| Crystal | Symmetry | Case | Theory | Remark | Ionization potential [eV] | experimental value |
|---|---|---|---|---|---|---|
| trigonal InAlPAs | P3m1 | (11-20)-oriented surface, 4.1 Å thick film | PBE | - | 5.57 | - |
| α-quartz silicon dioxide | P3_121 | (0001)-oriented surface, 9.1 Å thick film | PBEsol | - | 8.36 | SiO2 (amorphous): ionisation energy 9.4 eV |
| Ga6Te3Se2S | - | ultrathin sheet | PBE+D3(BJ) | doubtful | 5.54 | - |
| monoclinic Mg4ZnS5 | C2/m | (100)-oriented surface, 21.2 Å thick film | r2SCAN | - | 5.20 | - |
| monoclinic W2SeTe3 | Pm | ultrathin sheet, layer count 1 | vdW-DF-cx | doubtful | 4.56 | - |
| orthorhombic lithium cuprate (Li2CuO2) | Immm | (010)-oriented surface, 3.7 Å thick film | r2SCAN | - | 3.52 | - |
| Bi2Te3-type diindium tritelluride | R-3m | (11-20)-oriented surface, 4.3 Å thick film | PBE | - | 5.48 | - |
| orthorhombic AgCuAs2S2 | Pmn2_1 | (100)-oriented surface, 5.8 Å thick film | r2SCAN | - | 5.17 | - |
| wurtzite indium(III) antimonide | P6_3mc | (10-10)-oriented surface, 4.0 Å thick film | r2SCAN | - | 5.00 | InSb (F-43m): ionisation energy 4.8 eV (sum of gap and electron affinity) |
| orthorhombic chromium(III) oxychloride (CrOCl) | Pmmn | ultrathin sheet, number of layers: 2 | r2SCAN+rVV10 | - | 6.41 | - |
| trigonal silver gallium oxide (AgGaO2) | P3m1 | (11-20)-oriented surface, 6.2 Å thick film | LDA | - | 6.36 | - |
| cubic aluminum nitride (AlN) | F-43m | (110)-oriented surface, 6.2 Å thick film | r2SCAN+rVV10 | - | 5.95 | AlN (P63mc): ionisation energy 9.5 eV (air-exposed epitaxial film, unchanged after sputter and anneal, synchrotron ARUPS) |
| rhombohedral SnGeSeTe | R3m | (11-20)-oriented surface, 6.3 Å thick film | HSE06 | - | 5.00 | - |
| rhombohedral PbCdTe2 | R3m | ultrathin sheet, number of layers: 2 | r2SCAN | doubtful | 5.25 | - |
| monoclinic Bi3SbTe6 | Pm | ultrathin sheet, number of layers: 2 | LDA | - | 5.28 | - |
| rhombohedral In2PSb | R3m | (11-20)-oriented surface, 8.8 Å thick film | PBE | doubtful: the smearing may have much effect on the result | 4.84 | - |
| rhombohedral MoSeTe | R3m | ultrathin sheet, layer count 1 | PBE+D3(BJ) | doubtful | 4.74 | - |
| monoclinic ZrO2 | P21/c | (001) surface, 5.3 Å film | PBEsol | - | 7.09 | - |
| cubic thallium hexachlorostannate (Tl2SnCl6) | Fm-3m | (111)-oriented surface, 17.8 Å thick film | LDA | - | 7.35 | - |
| monoclinic Mo2S3Se | Cm | ultrathin sheet, layer count 1 | HSE06@PBE | doubtful | 6.10 | - |
| β-NaFeO2-type magnesium silicon nitride | - | (010)-oriented surface, 6.5 Å thick film | optB88-vdW | - | 5.50 | - |
| monoclinic Ga4AlAs5 | Cm | (010)-oriented surface, 8.2 Å thick film | vdW-DF | - | 5.06 | - |
| orthorhombic titanium orthosilicate (TiSiO4) | Pmc2_1 | (010)-oriented surface, 15.3 Å thick film | SCAN | - | 6.81 | - |
| rhombohedral Al2PAs | R3m | (11-20)-oriented surface, 5.9 Å thick film | PBEsol | - | 5.46 | - |
| CuPt-ordered InGaAs2 | R3m | (11-20)-oriented surface, 8.4 Å thick film | LDA | - | 5.02 | - |
| orthorhombic tantala (Ta2O5) | Cmmm | (010)-oriented surface, 13.1 Å thick film | PBE | - | 5.61 | - |
| rhombohedral GeSb2Se2Te2 | R3m | ultrathin sheet, layer count 1 | rev-vdW-DF2 | doubtful | 5.35 | - |
| trigonal Ga2NP | P3m1 | (11-20)-oriented surface, 3.6 Å thick film | PBEsol | - | 5.38 | - |
| trigonal Hf3ZrSe8 | P-3m1 | ultrathin sheet, number of layers: 2 | r2SCAN+rVV10 | - | 5.81 | - |
| InGa2P3 | Cmc21 | (110) surface, 11.7 Å film | PBEsol+D3 | - | 5.24 | - |
| rock-salt barium selenide | - | (001)-oriented surface, 6.6 Å thick film | HSE06@PBE | - | 4.78 | BaSe (cubic, Fm-3m): ionisation energy 4.7 eV (298 K, photoelectric threshold) |
| tetragonal KLaTi2O6 | I-42m | (100)-oriented surface, 8.3 Å thick film | LDA | - | 6.26 | - |